Simulation summary

rev-vdW-DF2 gives the band of the Ge-P stretch of PH2 bonded to Ge (one mode per cell) at the reacting site after the step PH3(g) → PH2* + H* (at two bonded surface atoms (bare Ge and bare Ge)) on otherwise H-covered Ge(110) (1.4 nm² cell) (remark: not checked against measurements; the product may have lower forms) an infrared intensity per cell for polarization perpendicular to the surface of 0.8 km/mol.

r2SCAN-D4/SMD//B3LYP-D4 predicts that rupture of the In-N linkage in the In(OH)₂(H₂O)-NHIn(OH)₂(H₂O) cluster (a model of InN) by H₂O₂ with its O-O bond intact, in water (3 extra explicit H2O, [etchant] = 1 M, incoming ligand coordinates to the metal first) (remark: this method missed its lab check; includes the metal's uptake of water; the metal may hold too few waters; forms with a further bridge, which can be much lower, were left out) has a G(TS1) − G(separated reactants) for In–O bond formation with H transfer at 25 °C of -39.5 kJ/mol, a ΔG(separated reactants → intermediate) at 25 °C, with the bond still intact and a new ligand other than water on the metal of -52.6 kJ/mol, a G(TS2) − G(separated reactants) for the In–N bond-breaking step at 25 °C of 0.8 kJ/mol and a Gibbs free energy of the product complex relative to the separated reactants at 25 °C of -69.6 kJ/mol.

LAK on r2SCAN geometries predicts that an O atom (bonded to 1 In and 3 Zn; 3.38 Å from the defect) at an O vacancy holding one H (charge -1; as H on metal; the missing O was bonded to 1 In, 1 Ga and 1 Zn; nearest metals Zn at 1.7 Å, Ga at 1.7 Å, In at 2.3 Å, In at 2.8 Å and Zn at 3.2 Å) in amorphous InGaZnO_x (In/Ga/Zn molar ratio 2/1/3) (remark: such values missed their lab check; a learned potential made the glass; it may ionize in a larger cell; metals trap two of the electrons, and in HSE06 such forms are almost never as stable as charge +1) has a ¹⁷O QCC (C_Q) of -1.58 MHz.

r2SCAN predicts that an added chlorine atom in amorphous TiN (single cell, most stable site, neighbours Ti 2.34, 2.59, 2.66, 2.74, 2.75 Å) (remark: a most stable site has a host atom moved to another place, and a lower one may have been missed; a learned potential made the glass) has a QTAIM charge on Cl of -0.79 e, an estimated chlorine partial volume v_Cl of 15.9 Å³ and a maximum atomic displacement in the host (occurring for N) of 2.42 Å.

PBEsol on r2SCAN+rVV10 geometries gives a free-standing (10-10) film of 6 cation layers cut from wurtzite (P63mc) GaN (2×1 cell, bare) (remark: not checked against measurements) a surface formation energy (mean of both faces) of 1.77 J/m2, an excess energy over wurtzite bulk (P63mc) of 304.4 meV per cation and an unsigned vacuum potential jump ΔV_vac between opposite faces of 0.00 eV.

LAK on r2SCAN geometries predicts that an O atom (bonded to 2 Ga and 1 Zn; 2.42 Å from the defect) at interstitial H (charge +1; as a hydroxyl; nearest metals Ga at 2.4 Å, Zn at 2.7 Å, Ga at 2.8 Å, Zn at 2.8 Å and Ga at 3.4 Å) in a-GaZnO (Ga:Zn = 1:1) (remark: such values missed their lab check; a learned potential made the glass) has a ¹⁷O QCC (C_Q) of 4.56 MHz.

PBEsol at r2SCAN's lattice gives a H–Ti defect pair (Hᵢ–Ti_Mg) in MgO (0 charge state, C_3v configuration) a H-Ti bond distance at the defect site of 1.619 Å.

r2SCAN predicts that a vacancy–P defect pair (V_N–P_Si) in β-Si₃N₄ (N site type: 3 × Si at mean 1.74 Å, spin polarization 1 μB at q = +1 and 0 μB at q = 0) (remark: one charge is never the lowest (negative U); such values missed their lab check) has an E_rel (q = +1, from the q = 0 geometry) of 0.81 eV, an electron–phonon coupling strength (Huang–Rhys factor) in charge state +1, from the geometry of charge state 0 of 16, an effective phonon energy ħΩ in charge state +1, along the +1/0 configuration coordinate of 43 meV, an E_rel (q = 0, from the q = +1 geometry) of 0.95 eV, an electron–phonon coupling strength (Huang–Rhys factor) in charge state 0, from the geometry of charge state +1 of 16 and an effective phonon energy ħΩ in charge state 0, along the +1/0 configuration coordinate of 52 meV.